| Formula | Symmetry | Theory | net magnetic moment μ [Bohr magnetons per atom] |
|---|---|---|---|
| CaC₄N₆ | Pnnm | r²SCAN+rVV10 | 0.00 |